r2SCAN run on Al4 As3 In3 P4 in R3m, at the lattice parameters of In3Al4P4Sb3 finished: lowest optical-branch frequency at the BZ center (negative for an imaginary mode) = 32.76 cm⁻¹
rev-vdW-DF2 run on LiScAuAl in F-43m finished: lowest optical-branch frequency at the BZ center (negative for an imaginary mode) = 169.3 cm⁻¹
PBEsol run on Mg2 O8 V3 in P63mc, at the lattice parameters of Mg2Mo3O8 (remark: doubtful: the cells may differ in a second way, such as a distortion that only some of them made, so their differences needn't come from the stated change) finished: lowest optical-branch frequency at the BZ center (negative for an imaginary mode) = -67.17 cm⁻¹
PBEsol run on Cr4In in I4/m finished: lowest optical-branch frequency at the BZ center (negative for an imaginary mode) = 171.7 cm⁻¹